Calculated properties

Task: estimate the vdW-DF3-opt2 result for Al8AsP3Sb4 (C2) (remark: doubtful: it includes the strain energy of another functional's geometry).
Answer: enthalpy of mixing ΔH_mix from the I-42d end members Al₂AsSb and Al₂PSb 1.454 meV/atom